Calculated properties

When B migration by the interstitial mechanism in TiSi2 (space group Cmcm) (on the way B takes a site of Si and pushes that atom out) is calculated with r²SCAN+rVV10 on rescaled r²SCAN geometries (remark: not checked against measurements; one hop wasn't confirmed by a DFT saddle, so a barrier may be higher; reaching this path from the most stable site may cost more), the migration barrier for diffusion within the (010) plane (without zero-point energy) is 1.50 eV and the migration barrier for diffusion within the (010) plane (with zero-point energy from r2SCAN) is 1.46 eV.